DFT results

formula	symmetry	case	theory	remark	nearest-neighbour In–S distance, charge state -1 [Å]	distance of the In atom from the lattice site, charge -1 [Å]
2H-WS2	P63/mmc	In on W's site	r2SCAN+rVV10	this charge state isn't settled	2.54	0.04